Relaxed structures from a DFT study of interstitial F near the interface of amorphous SiO2 on amorphous InGaZnO4

They can include metastable forms and reference structures, such as a clean host or a free molecule. Learned potentials proposed many of the starting structures, and made any amorphous part.

A periodic cell (FGa40In40O300Si70Zn40, charge +1), relaxed in HSE06:
491
Lattice="11 11 0 -11 11 0 0 0 26.3236" pbc="T T T"
Si 9.341 10.079 0.042
O 4.791 10.312 0.017
O -6.23 10.351 0
Si -1.664 10.068 0.069
Zn 0.401 6.055 0.172
O -3.355 9.954 0.178
O 7.652 9.997 0.168
O -1.209 11.541 0.343
O 9.808 11.558 0.278
O -4.211 12.889 0.383
O 6.687 12.89 0.353
Zn 8.763 13.08 0.446
O 1.617 7.54 0.504
O -6.233 14.768 0.469
O 1.584 18.503 0.51
Zn -2.077 13.158 0.57
O 4.635 14.762 0.557
Zn 0.483 16.806 0.572
O 2.276 2.493 0.698
Ga -4.699 11.159 0.697
Ga 6.284 11.158 0.725
O 2.179 13.509 0.723
O -8.856 10.464 0.786
O 2.175 10.453 0.819
In -5.604 5.798 0.911
In 5.517 5.821 0.9
O -1.419 6.098 0.855
O -1.419 17.069 0.955
O -4.297 7.418 1.093
O 6.739 7.478 1.099
O -0.96 20.081 1.139
O -0.965 9.059 1.161
F 0.906 4.624 1.671
In -2.326 7.593 1.847
Zn 3.452 3.634 1.881
Ga 0.987 8.766 1.919
In -2.291 18.615 1.887
Ga 0.94 19.753 1.888
O -2.043 3.183 2.004
Zn 2.994 14.889 1.985
In -9.118 12.012 2.174
In 1.949 12.022 2.208
O -1.923 14.21 2.176
O 1.063 15.745 2.193
Ga -0.384 3.568 2.535
O -4.949 10.794 2.461
O 6.074 10.803 2.489
O 4.407 5.385 2.629
Zn -6.407 9.419 2.713
O 4.315 16.429 2.67
O -8.303 8.494 2.837
Zn 4.654 9.418 2.775
O 2.76 8.486 2.855
Ga -0.292 14.612 2.869
O 0.016 7.54 3.092
O -10.263 10.303 3.1
O 0.792 10.287 3.125
O -0.046 18.517 3.074
O 0.404 2.083 3.21
O -5.028 13.841 3.172
O 6.029 13.874 3.199
O -7.5 10.96 3.338
O 0.47 13.014 3.314
O 3.547 10.968 3.385
O -7.889 13.533 3.419
Zn -3.148 13.487 3.441
O 3.157 13.556 3.462
Zn 7.927 13.623 3.533
O -2.84 8.539 3.629
O 8.196 8.588 3.644
Zn 3.73 6.99 3.711
Zn 3.651 18.021 3.74
O -0.643 4.891 3.829
Zn -3.587 10.31 3.828
Zn 7.457 10.347 3.848
Ga -5.399 15.521 3.829
Ga 5.502 15.512 3.822
O -3.948 16.624 3.921
Zn 0.788 16.933 3.892
In -5.966 12.195 4.029
In 5.091 12.235 4.041
O -4.055 5.616 4.073
Zn 0.815 6.125 4.163
Ga -8.786 9.886 4.151
Ga 2.269 9.876 4.181
O -2.435 11.839 4.223
O 8.564 11.903 4.246
O 5.173 8.22 4.285
O -5.88 8.255 4.255
O -0.627 15.53 4.499
In -0.374 0.704 4.659
In -0.347 11.633 4.651
O -1.237 4.019 4.811
Zn -4.173 7.443 4.821
Zn 6.879 7.425 4.848
In -1.079 8.193 4.77
In -1.033 19.208 4.788
O 2.519 6.138 4.919
O 2.405 17.168 4.928
Ga 2.582 13.21 5.189
Ga -8.455 13.252 5.167
O -4.826 10.892 5.256
O 6.191 10.888 5.281
O -9.293 11.616 5.36
O 1.751 11.572 5.412
In -2.566 15.953 5.376
O -6.237 15.574 5.464
O 4.706 15.551 5.48
O -3.706 14.178 5.565
O 2.638 9.027 5.729
O -8.397 9.052 5.702
O -0.433 9.842 5.717
O 7.145 14.072 5.67
O -0.418 20.884 5.715
In -2.96 4.982 5.773
O -2.397 17.974 5.814
O -2.376 6.983 5.884
O -6.766 12.89 5.888
Zn -5.948 9.329 5.98
Zn 5.089 9.321 6.018
O 4.272 12.877 5.954
O 0.235 6.984 6.062
O 0.19 18.035 6.102
O 1.801 3.614 6.192
Ga 3.147 4.972 6.31
In -3.072 12.267 6.345
O -0.896 12.863 6.305
O 1.869 14.563 6.267
Zn -0.126 14.655 6.345
Ga 3.112 16.005 6.278
O -0.927 1.771 6.423
In 7.898 12.225 6.399
Ga 1.89 18.557 6.525
Zn -0.2 3.578 6.566
Ga 1.913 7.569 6.58
Ga -5.353 14.527 6.744
Ga 5.529 14.412 6.762
O -4.765 7.946 6.956
O 6.24 7.952 7.001
In -9.047 10.506 7.233
In 1.985 10.496 7.271
O -1.553 15.796 7.28
O -1.576 4.82 7.436
O -2.834 10.516 7.418
O 2.994 17.394 7.446
O 2.984 6.377 7.468
Ga -0.986 6.659 7.498
O 8.18 10.494 7.478
Ga -0.981 17.632 7.506
O -4.382 4.889 7.624
Zn -0.97 9.857 7.596
O 4.234 10.12 7.612
O -6.768 10.162 7.553
Ga -6.525 11.984 7.641
O -4.89 12.842 7.586
Zn -0.959 20.824 7.588
Ga 4.482 11.925 7.736
O 6.098 12.772 7.702
O -4.427 15.907 7.687
Ga 7.53 8.844 7.944
Ga -3.468 8.856 7.888
O -7.051 14.883 7.891
O 3.987 14.888 7.944
O -8.295 12.276 8.125
O 1.568 8.625 8.19
O 2.723 12.261 8.197
O 1.59 19.63 8.172
O -1.767 8.156 8.271
O -1.773 19.12 8.268
Zn -5.312 6.641 8.401
Zn 5.694 6.631 8.413
Zn -0.658 12.664 8.352
O -2.536 13.235 8.431
Zn -0.709 1.59 8.461
Ga 2.366 3.016 8.49
O -10.692 10.959 8.496
O 0.302 10.991 8.464
O 8.45 13.226 8.528
Ga 2.378 14.021 8.481
Ga -3.051 15.034 8.611
O 0.521 3.27 8.71
Ga -3.091 4.008 8.717
O 0.542 14.262 8.735
O 0.359 6.182 8.777
O 0.369 17.158 8.776
In 2.28 6.961 9.431
Ga -4.222 12.492 9.389
In 2.28 17.98 9.403
O -6.659 7.644 9.503
O 4.334 7.628 9.522
Ga 6.756 12.478 9.481
Ga -0.26 4.709 9.646
O -4.167 9.133 9.585
O 6.846 9.13 9.645
In -6.268 9.629 9.698
O -6.007 11.729 9.655
Ga -0.228 15.688 9.66
In 4.741 9.595 9.799
O 4.974 11.69 9.764
Zn -6.194 15.08 9.834
O -4.401 14.305 9.925
Zn 4.772 15.081 9.878
O -2.061 15.896 9.924
O -2.078 4.862 10.019
Zn 0.894 9.646 10.019
O 6.563 14.314 9.969
Zn 0.906 20.651 10.013
O -7.909 14 10.259
O 3.075 14.011 10.28
O -4.712 6.139 10.428
O -4.705 17.14 10.436
O 3.495 5.537 10.576
O 3.472 16.565 10.581
O -8.146 10.123 10.753
O 2.818 10.11 10.782
O -3.367 11.72 10.812
In -2.682 9.697 10.912
O -0.722 10.351 10.87
O 10.288 10.356 10.89
O 7.629 11.723 10.894
In 8.334 9.7 10.957
In -7.852 12.113 11.041
In 3.122 12.111 11.044
O 1.365 7.982 11.099
O 1.376 18.996 11.096
Ga -3.069 16.835 11.226
O 0.525 4.967 11.307
Ga -3.093 5.842 11.267
Ga -6.229 6.735 11.321
Ga 4.78 6.718 11.333
O 0.511 15.97 11.329
O -1.25 13.49 11.447
O -1.241 2.482 11.466
Zn 2.351 4.277 11.533
Zn 2.34 15.29 11.545
O -2.036 7.274 11.692
O -2.029 18.269 11.691
In -3.277 13.631 11.818
Ga -0.416 0.885 11.91
Ga -0.429 11.887 11.882
In 7.741 13.644 11.883
O 1.282 1.586 12.015
O 1.265 12.581 12.02
O -6.255 8.481 12.067
O 4.752 8.489 12.058
In 0.116 6.899 12.358
O -5.292 13.485 12.352
O 5.713 13.497 12.379
In 0.123 17.905 12.359
Zn -0.425 3.828 12.613
O -3.429 4.629 12.61
Zn -0.462 14.832 12.62
O -3.404 15.614 12.567
In -8.303 8.904 12.742
In 2.688 8.907 12.748
O -3.435 9.489 12.826
O 7.575 9.482 12.868
O 4.576 5.706 13.075
O -7.391 12.126 13.097
O 3.599 12.134 13.1
O 4.563 16.708 13.074
O 2.199 6.851 13.382
O -1.078 11.029 13.446
O 2.188 17.856 13.389
O 2.464 4.168 13.461
Zn -2.492 7.908 13.55
Ga -5.248 9.188 13.535
Ga 5.754 9.188 13.543
O 9.927 11.029 13.466
O 2.455 15.172 13.473
Si -5.877 12.534 13.556
Si 5.113 12.534 13.565
Zn -2.491 18.883 13.559
O -0.756 5.481 13.652
O -0.597 8.372 13.716
O -5.07 11.127 13.68
O 5.923 11.129 13.683
O -0.771 16.491 13.653
O -0.597 19.37 13.72
O -9.631 10.114 13.76
O 1.365 10.118 13.77
Zn -3.093 11.187 13.816
Si 3.128 5.619 13.898
Zn 7.902 11.183 13.854
In -5.026 15.221 13.899
In 5.937 15.226 13.921
Si 3.119 16.624 13.902
In 1.918 2.068 14.021
O -2.773 13.093 14.02
In 1.902 13.069 14.023
O 8.238 13.089 14.044
O -0.13 2.682 14.153
Si -0.163 9.861 14.17
O -0.146 13.686 14.152
Si -0.156 20.856 14.176
O 6.647 7.745 14.414
O -4.336 7.762 14.413
O -6.912 9.207 14.522
O 4.084 9.207 14.518
O -5.867 13.545 14.785
O 5.115 13.536 14.803
Si -1.511 2.543 14.997
Si -1.532 13.543 14.987
Si -1.228 5.449 15.198
Si -1.238 16.447 15.198
O -2.335 6.634 15.413
O -2.342 17.636 15.421
O -4.638 5.309 15.541
O 3.432 5.638 15.483
O -4.634 16.294 15.534
O 3.439 16.644 15.484
O -1.881 4.02 15.56
Si -3.98 6.73 15.63
O -1.902 15.021 15.55
Si -3.99 17.721 15.633
O -0.63 10.009 15.731
O -0.611 21.002 15.741
O -8.888 12.997 15.989
O 2.086 12.995 15.994
O 0.052 5.707 16.13
Si -6.931 9.68 16.087
Si 4.066 9.68 16.084
O 0.048 16.692 16.124
O -1.244 1.535 16.226
O -1.27 12.537 16.218
O -5.61 10.586 16.287
O 5.397 10.572 16.285
O 7.912 10.782 16.442
O -8.241 10.503 16.511
O 2.759 10.507 16.508
O -3.1 10.773 16.462
Si -1.492 11.002 16.664
Si 9.522 11 16.665
Si 3.602 5.115 17.011
Si 3.609 16.123 17.014
O -4.321 7.406 17.051
O 6.665 7.392 17.055
O -6.757 8.447 17.098
O 4.231 8.443 17.09
Si -8.52 11.982 17.149
O -6.609 14.732 17.066
O 4.39 14.735 17.069
Si -4.484 11.182 17.25
Si 6.525 11.182 17.238
Si 2.472 11.982 17.151
O -4.686 12.778 17.402
O 6.313 12.776 17.391
O 2.102 4.96 17.623
Si 0.593 5.529 17.627
O 2.109 15.981 17.623
Si 0.592 16.525 17.621
Si -5.714 7.494 17.873
Si 5.271 7.493 17.874
Si -6.037 13.521 17.936
Si 4.963 13.517 17.931
O 4.465 6.105 17.963
O -7.206 12.408 18.013
O 3.792 12.407 18.005
O 4.484 17.105 17.962
O -1.084 10.761 18.195
O 9.915 10.762 18.201
O -9.719 11.888 18.225
O 1.283 11.882 18.24
O 0.585 7.012 18.283
O 0.554 18.007 18.276
O -0.401 4.567 18.473
O -0.381 15.542 18.464
O -4.52 10.526 18.727
O 6.506 10.526 18.715
Si -0.07 0.704 19.052
Si -0.076 11.697 19.057
O -0.887 2.08 19.263
O -5.245 8.07 19.321
O 5.741 8.083 19.317
O -0.895 13.072 19.277
O -5.646 14.093 19.407
O 5.356 14.075 19.406
O 2.618 8.151 19.584
O 2.593 19.114 19.587
Si -0.659 3.593 19.732
Si 1.19 7.398 19.712
Si -0.624 14.582 19.736
Si 1.147 18.393 19.711
Si -5.118 9.593 19.893
Si 5.889 9.608 19.882
O -6.643 9.948 20.325
O 4.369 9.99 20.31
O 3.133 15.041 20.412
O 3.112 3.936 20.474
O 1.432 6.047 20.549
O 0.198 8.39 20.511
O -10.727 11.046 20.477
O 0.249 11.027 20.481
O 0.166 19.414 20.487
O -1.923 4.096 20.634
O 1.334 17.044 20.567
O 0.629 3.571 20.692
O 0.682 14.524 20.672
Si -6.297 14.84 20.659
Si 4.705 14.836 20.651
O -1.847 15.134 20.663
O 5.209 5.371 20.832
Si -7.666 8.819 20.847
Si 3.351 8.863 20.844
O 5.294 16.333 20.864
Si 1.786 4.584 21.094
Si 1.789 15.595 21.08
O -4.256 9.761 21.239
O 6.745 9.772 21.232
Si 0.627 9.725 21.336
Si 0.62 20.73 21.326
O -6.96 7.636 21.716
O 4.066 7.696 21.729
O -8.809 9.583 21.696
O 2.204 9.62 21.694
Si -5.977 6.398 22.044
Si 5.009 6.424 22.036
O -5.976 14.021 22.012
O 4.931 13.974 21.999
Si -2.21 3.939 22.214
Si -2.13 14.965 22.242
O 6.491 6.933 22.373
O -4.521 6.983 22.375
O -3.389 13.998 22.472
O 7.508 14.014 22.488
O 1.921 4.748 22.693
O -0.138 9.782 22.738
O 1.949 15.735 22.676
O -0.154 20.802 22.722
O -2.078 8.009 22.804
Si -4.216 10.351 22.76
Si 6.772 10.356 22.755
O -4.882 11.823 22.841
O -2.097 19.026 22.779
O -0.88 3.365 22.932
O -2.489 5.384 22.946
O 6.077 11.811 22.868
Si -4.819 13.418 22.946
Si 6.085 13.41 22.967
O -0.798 14.437 22.983
O -2.442 16.398 22.988
O -2.634 10.576 23.076
O 8.353 10.596 23.071
Si -3.144 6.864 23.158
Si -3.136 17.868 23.169
O 4.373 5.602 23.31
O 4.396 16.567 23.317
Si -1.547 9.436 23.391
Si 9.438 9.448 23.372
O 6.126 9.345 23.812
O -4.881 9.372 23.835
Si 2.943 5.074 23.881
Si 2.946 16.07 23.882
Si -0.444 3.479 24.486
O -5.108 13.891 24.471
O 5.756 13.887 24.485
Si -0.392 14.455 24.552
O 2.403 17.355 24.724
O 0.75 2.448 24.831
O 3.014 3.704 24.759
O 2.39 6.339 24.766
O -3.43 6.902 24.764
O 0.764 13.364 24.815
O 2.98 14.71 24.78
O -3.399 17.914 24.778
O -0.172 5.02 24.954
O -1.318 9.351 24.981
O -1.339 20.343 24.961
O -8.146 9.096 25.059
O 2.886 9.099 25.063
O -8.035 11.926 25.056
O 3.014 11.937 25.119
O -0.057 15.947 25.143
O -1.849 3.215 25.281
O -1.819 14.2 25.309
Si 2.273 2.386 25.393
Si 2.269 13.38 25.426
In -2.352 5.259 25.581
In -4.775 8.434 25.608
In 6.26 8.465 25.609
In -2.226 16.309 25.585
Si 2.835 7.599 25.701
Si 2.78 18.593 25.698
Si -7.829 10.499 25.856
Si 3.196 10.493 25.884
Si -4.917 14.213 26.03
Si 5.916 14.214 26.056
O -6.667 7.306 26.19
O 4.377 7.285 26.173
O -4.154 4.549 26.276
O -4.024 15.561 26.296

A periodic cell (FGa40In40O300Si70Zn40, charge -1), relaxed in HSE06:
491
Lattice="11 11 0 -11 11 0 0 0 26.3236" pbc="T T T"
Si 9.285 10.049 0.12
Si -1.676 10.085 0.075
O 7.595 9.931 0.193
O -3.362 9.979 0.168
O -1.202 11.556 0.338
O 1.468 7.656 0.407
O -4.187 12.894 0.4
O 6.734 12.898 0.406
O 9.728 11.517 0.456
O 1.541 18.534 0.524
Zn -2.137 2.148 0.579
F 2.817 5.447 0.636
Zn 0.601 5.772 0.581
Zn -2.111 13.147 0.564
O -6.349 14.545 0.604
O 4.687 14.777 0.554
Zn 0.363 16.874 0.639
O 2.06 2.527 0.703
Ga -4.698 11.176 0.715
Ga 6.268 11.161 0.71
O 2.18 13.561 0.743
In 5.065 5.75 0.774
O -8.797 10.507 0.825
O 2.171 10.533 0.804
In -5.585 5.803 0.905
O -1.375 6.068 0.974
O -4.314 7.443 1.105
O 6.465 7.418 1.094
O -1.551 17.075 1.068
O -1.015 9.082 1.183
O -1.074 19.994 1.196
In -2.595 18.616 1.837
Zn 2.905 3.923 1.946
In -2.331 7.582 1.869
Ga 0.905 8.734 1.886
Ga 0.912 19.706 1.946
Zn 2.993 14.911 1.995
O -1.993 3.213 2.182
In -9.104 12.047 2.189
In 1.927 12.033 2.207
O -1.921 14.224 2.159
O 1.038 15.761 2.2
O 0.938 4.722 2.295
O -4.955 10.788 2.472
O 6.039 10.77 2.474
O 4.396 5.42 2.727
Zn -6.4 9.411 2.728
Zn 4.619 9.363 2.73
O 4.32 16.415 2.669
O 2.725 8.45 2.82
O -8.26 8.481 2.842
Ga -0.379 3.596 2.911
Ga -0.3 14.617 2.87
O -0.033 7.508 3.1
O -10.254 10.255 3.104
O 0.757 10.259 3.109
O 0.045 18.479 3.129
O -4.967 13.834 3.227
O 5.969 13.827 3.203
O 0.407 1.996 3.331
O 0.445 13.01 3.312
O 3.512 10.928 3.367
O -7.491 10.957 3.373
Zn -3.115 13.471 3.427
O -7.905 13.551 3.422
O 3.12 13.545 3.452
Zn 7.828 13.475 3.463
O -2.837 8.545 3.638
Zn 3.673 6.968 3.732
O 8.13 8.533 3.668
Zn -3.589 10.298 3.837
Ga -5.399 15.524 3.791
Ga 5.534 15.502 3.801
Zn 3.669 18.007 3.753
O -4.002 5.6 3.936
Zn 0.777 5.901 3.909
Zn 7.397 10.293 3.861
Zn 0.822 16.892 3.937
In -5.968 12.22 4.014
In 5.027 12.188 4.029
O -3.938 16.621 3.98
Ga 2.24 9.816 4.133
Ga -8.767 9.865 4.156
O -2.434 11.834 4.225
O 8.532 11.835 4.248
O -5.855 8.233 4.274
O 5.13 8.218 4.302
O -0.626 15.511 4.52
O -0.705 4.505 4.555
In -0.355 11.618 4.649
In -0.384 0.608 4.653
In -1.054 19.144 4.747
Zn -4.16 7.402 4.826
In -1.061 8.168 4.782
O 2.406 6.149 4.949
Zn 6.83 7.387 4.903
O 2.444 17.139 4.956
Ga -8.469 13.201 5.148
Ga 2.551 13.204 5.181
O -4.816 10.906 5.267
O 6.163 10.892 5.285
In -2.627 4.945 5.412
O -9.29 11.556 5.399
O 1.725 11.57 5.405
In -2.563 15.936 5.398
O -6.226 15.57 5.46
O 4.753 15.567 5.468
O -3.692 14.174 5.638
O 7.273 14.159 5.614
O -8.385 9.022 5.711
O 2.596 9.015 5.711
O -0.471 9.845 5.723
O -0.497 20.828 5.702
O -2.431 6.965 5.834
O -6.779 12.862 5.893
O 4.245 12.873 5.916
O -2.379 17.956 5.868
Zn -5.927 9.33 5.976
Zn 5.053 9.314 5.986
O 0.171 7.015 6.114
O 0.201 18.019 6.107
O -0.913 1.849 6.318
Zn -0.15 3.647 6.341
O 1.861 3.553 6.264
Ga 3.154 4.97 6.274
In -3.087 12.245 6.343
O -0.904 12.853 6.311
O 1.868 14.56 6.274
Ga 3.153 15.978 6.307
In 7.913 12.248 6.362
Zn -0.128 14.641 6.352
Ga 1.887 7.509 6.506
Ga 1.901 18.53 6.522
Ga -5.336 14.542 6.749
Ga 5.638 14.513 6.75
O -4.781 7.961 6.981
O 6.242 7.952 6.976
In 1.98 10.481 7.245
O -1.574 4.796 7.316
In -9.008 10.49 7.25
O -1.542 15.785 7.31
O 2.98 6.362 7.453
Ga -0.996 6.631 7.52
O -2.839 10.524 7.47
O 8.166 10.526 7.481
O 3.003 17.384 7.464
Ga -0.993 17.642 7.497
Zn -0.974 9.833 7.598
O 4.238 10.144 7.569
O -6.752 10.161 7.559
Ga -6.516 11.987 7.629
O -4.888 12.844 7.605
O 6.114 12.83 7.62
Zn -0.967 20.828 7.583
O -4.427 4.909 7.692
Ga 4.489 11.965 7.652
O -4.412 15.923 7.707
Ga -3.48 8.854 7.902
Ga 7.532 8.855 7.908
O -7.008 14.88 7.899
O 3.985 14.885 7.91
O 1.586 8.618 8.187
O -8.271 12.258 8.186
O 2.73 12.251 8.186
O 1.596 19.628 8.19
Zn -0.656 1.65 8.342
O -1.79 8.132 8.27
Zn -0.656 12.651 8.341
O -1.778 19.137 8.284
Ga 2.378 3.022 8.437
Zn -5.314 6.63 8.391
Zn 5.711 6.63 8.41
O -10.696 10.977 8.446
O 0.304 10.978 8.454
O -2.528 13.227 8.456
O 8.47 13.232 8.46
Ga 2.382 14.012 8.459
Ga -3.044 4.033 8.612
Ga -3.034 15.029 8.609
O 0.544 3.255 8.734
O 0.55 14.253 8.742
O 0.352 6.167 8.799
O 0.36 17.173 8.787
In 2.291 6.965 9.398
Ga -4.207 12.488 9.395
Ga 6.796 12.487 9.406
In 2.288 17.971 9.408
O -6.651 7.644 9.514
O 4.353 7.635 9.504
O -4.162 9.127 9.608
O 6.839 9.123 9.61
Ga -0.226 4.676 9.661
In -6.259 9.629 9.696
In 4.741 9.617 9.713
O -5.985 11.719 9.681
O 5.015 11.709 9.689
Ga -0.221 15.687 9.65
Zn -6.189 15.075 9.812
Zn 4.815 15.085 9.826
O -4.39 14.306 9.935
O 6.609 14.306 9.939
O -2.052 15.875 9.944
O -2.057 4.874 9.951
Zn 0.914 9.633 9.982
Zn 0.914 20.641 9.981
O -7.903 14.018 10.243
O 3.106 14.013 10.256
O -4.7 6.141 10.44
O -4.69 17.151 10.447
O 3.499 5.556 10.572
O 3.495 16.558 10.574
O -8.147 10.121 10.747
O 2.852 10.116 10.754
O -3.348 11.725 10.831
O 7.655 11.726 10.841
In -2.664 9.703 10.899
In 8.341 9.702 10.896
O -0.699 10.337 10.864
O 10.302 10.344 10.861
In -7.848 12.121 10.994
In 3.154 12.114 11.004
O 1.389 7.986 11.098
O 1.387 18.994 11.101
Ga -3.067 5.834 11.228
Ga -3.059 16.831 11.228
O 0.535 4.961 11.325
Ga -6.217 6.736 11.318
Ga 4.785 6.729 11.32
O 0.533 15.964 11.321
O -1.226 2.492 11.451
Zn 2.37 4.281 11.524
O -1.226 13.487 11.452
Zn 2.367 15.282 11.526
O -2.012 7.26 11.682
O -2.003 18.255 11.687
In -3.254 13.652 11.804
In 7.747 13.658 11.81
Ga -0.406 0.885 11.863
Ga -0.407 11.88 11.864
O 1.29 1.574 12
O 1.29 12.569 12.002
O -6.253 8.479 12.077
O 4.749 8.478 12.069
In 0.132 6.896 12.348
O -5.264 13.497 12.364
O 5.735 13.496 12.364
In 0.136 17.896 12.352
Zn -0.422 3.825 12.621
O -3.396 4.627 12.583
Zn -0.428 14.826 12.617
O -3.386 15.621 12.581
In -8.301 8.911 12.726
In 2.698 8.904 12.728
O -3.427 9.483 12.813
O 7.576 9.479 12.81
O 4.58 5.702 13.076
O -7.378 12.133 13.065
O 3.623 12.133 13.072
O 4.576 16.703 13.078
O 2.203 6.849 13.388
O -1.06 11.028 13.432
O 9.941 11.03 13.429
O 2.201 17.852 13.388
O 2.471 4.164 13.459
Zn -2.485 7.9 13.53
Ga -5.242 9.192 13.532
Ga 5.761 9.19 13.528
Si -5.87 12.536 13.547
Si 5.132 12.535 13.549
O 2.468 15.165 13.459
Zn -2.482 18.898 13.532
O -0.75 5.485 13.652
O -0.592 8.369 13.709
O -5.062 11.129 13.676
O 5.941 11.127 13.669
O -0.734 16.482 13.663
O -0.589 19.372 13.709
O -9.621 10.115 13.77
O 1.378 10.109 13.77
Zn -3.082 11.196 13.759
Zn 7.92 11.196 13.75
Si 3.133 5.615 13.897
In -5.026 15.218 13.892
In 5.968 15.221 13.894
Si 3.129 16.617 13.897
In 1.929 2.056 14.002
O -2.756 13.089 14.013
In 1.925 13.058 14.001
O 8.247 13.089 14.013
O -0.121 2.677 14.154
Si -0.155 9.857 14.161
O -0.123 13.678 14.151
Si -0.154 20.861 14.159
O -4.322 7.772 14.416
O 6.678 7.772 14.416
O -6.906 9.221 14.524
O 4.098 9.218 14.521
O -5.874 13.54 14.783
O 5.133 13.538 14.786
Si -1.513 2.536 14.979
Si -1.515 13.536 14.977
Si -1.226 5.442 15.193
Si -1.224 16.44 15.199
O -2.329 6.63 15.42
O -2.328 17.63 15.413
O -1.888 4.013 15.542
O -4.634 5.309 15.52
O 3.435 5.636 15.485
O -1.89 15.012 15.544
O -4.631 16.308 15.516
O 3.426 16.634 15.486
Si -3.974 6.729 15.625
Si -3.972 17.728 15.623
O -0.631 10.007 15.721
O -0.632 21.009 15.718
O -8.88 12.992 15.975
O 2.121 12.99 15.972
O 0.054 5.684 16.128
Si -6.926 9.69 16.087
Si 4.08 9.691 16.084
O -1.256 1.535 16.216
O -1.257 12.534 16.214
O 0.043 16.683 16.152
O -5.608 10.598 16.295
O 5.392 10.61 16.286
O -8.236 10.507 16.527
O 2.765 10.502 16.521
O -3.095 10.778 16.479
O 7.906 10.781 16.482
Si -1.487 11.001 16.659
Si 9.514 11.001 16.66
Si 3.607 5.123 17.015
Si 3.601 16.119 17.014
O -4.324 7.392 17.051
O 6.686 7.387 17.053
O -6.754 8.451 17.092
O 4.263 8.457 17.093
Si 2.483 11.987 17.145
O -6.601 14.741 17.076
O 4.394 14.738 17.074
Si -8.516 11.993 17.151
Si -4.479 11.192 17.258
Si 6.52 11.197 17.255
O -4.683 12.787 17.416
O 6.316 12.792 17.42
O 2.108 4.974 17.63
Si 0.589 5.522 17.628
O 2.105 15.967 17.636
Si 0.588 16.52 17.648
Si -5.718 7.494 17.871
Si 5.294 7.496 17.875
O 4.477 6.115 17.96
O -7.206 12.422 18.019
O 3.792 12.416 18.016
Si -6.033 13.532 17.953
Si 4.96 13.529 17.952
O 4.471 17.11 17.959
O -1.069 10.761 18.189
O 9.938 10.754 18.187
O -9.716 11.912 18.229
O 1.281 11.907 18.22
O 0.557 7.01 18.271
O 0.567 18.008 18.29
O -0.396 4.548 18.471
O -0.389 15.553 18.508
O -4.516 10.533 18.733
O 6.477 10.535 18.728
Si -0.068 0.704 19.051
Si -0.067 11.704 19.05
O -0.906 2.069 19.265
O -5.25 8.076 19.315
O 5.765 8.078 19.319
O -0.891 13.074 19.28
O -5.641 14.101 19.423
O 5.337 14.099 19.427
O 2.594 8.124 19.582
O 2.601 19.118 19.606
Si -0.645 3.578 19.738
Si 1.156 7.39 19.707
Si 1.158 18.394 19.728
Si -0.649 14.58 19.77
Si -5.119 9.597 19.895
Si 5.883 9.602 19.896
O -6.644 9.965 20.317
O 4.355 9.956 20.315
O 3.14 4.014 20.455
O 1.357 6.028 20.534
O 0.172 8.399 20.497
O -10.731 11.038 20.474
O 0.274 11.032 20.467
O 3.11 15.004 20.465
O 0.174 19.408 20.507
O 1.35 17.039 20.569
O 0.671 3.519 20.657
O -1.876 4.108 20.665
O 0.648 14.534 20.719
Si -6.281 14.85 20.686
Si 4.693 14.856 20.681
O -1.894 15.093 20.685
Si 3.333 8.829 20.845
O 5.285 5.357 20.891
Si -7.661 8.841 20.86
O 5.244 16.37 20.866
Si 1.78 4.581 21.082
Si 1.771 15.592 21.116
O -4.257 9.748 21.239
O 6.744 9.785 21.237
Si 0.618 9.723 21.33
Si 0.615 20.733 21.343
O -6.934 7.682 21.739
O 4.039 7.654 21.716
O -8.809 9.602 21.702
O 2.191 9.595 21.69
O -6.011 13.993 22.024
O 4.965 14.022 22.034
Si -5.98 6.421 22.071
Si 5 6.41 22.085
Si -2.167 3.97 22.25
Si -2.19 14.984 22.273
O -4.509 6.948 22.42
O 6.443 6.995 22.462
O -3.439 14.01 22.54
O 7.542 14.049 22.503
O 1.887 4.732 22.672
O -0.153 9.803 22.724
O 1.919 15.766 22.707
O -0.156 20.805 22.737
O -2.092 8.032 22.819
Si -4.22 10.344 22.762
Si 6.78 10.382 22.76
O -4.905 11.804 22.832
O 6.099 11.846 22.838
O -2.11 19.055 22.834
O -0.845 3.416 22.983
O -2.436 5.416 22.97
Si -4.871 13.399 22.992
Si 6.125 13.439 22.986
O -0.846 14.501 23.027
O -2.51 16.434 22.95
O -2.641 10.594 23.072
O 8.361 10.624 23.07
Si -3.128 6.87 23.209
Si -3.156 17.899 23.219
O 4.333 5.578 23.326
O 4.371 16.602 23.334
Si -1.553 9.456 23.399
Si 9.437 9.478 23.414
O -4.866 9.344 23.826
O 6.126 9.396 23.824
Si 2.856 5.135 23.886
Si 2.918 16.127 23.907
Si -0.413 3.443 24.549
O -5.202 13.81 24.52
O 5.81 13.885 24.512
O 2.28 6.509 24.552
Si -0.458 14.556 24.601
O 2.366 17.424 24.715
O 0.756 2.355 24.758
O 2.934 3.772 24.779
O -3.387 6.904 24.815
O 2.966 14.784 24.819
O -3.404 17.946 24.827
O 0.718 13.485 24.87
O 2.781 9.214 25.006
O -1.316 9.383 24.984
O -1.323 20.424 25
O -8.153 9.138 25.091
O -7.979 11.987 25.112
O 2.962 12.022 25.088
O -0.073 4.924 25.152
O -0.171 16.046 25.204
O -1.836 3.178 25.322
O -1.889 14.253 25.342
Si 2.245 2.421 25.419
Si 2.237 13.455 25.447
Si 2.679 7.684 25.605
In 6.119 8.448 25.598
In -4.781 8.456 25.63
In -2.236 5.278 25.657
In -2.391 16.298 25.722
Si 2.755 18.633 25.724
Si 3.153 10.569 25.846
Si -7.802 10.543 25.881
O 4.261 7.394 26.008
Si -5.044 14.168 26.091
Si 5.987 14.224 26.083
O -6.696 7.312 26.21
O -4.082 4.56 26.302
O -6.194 10.347 26.305
O 4.757 10.386 26.283
O -4.259 15.602 26.259
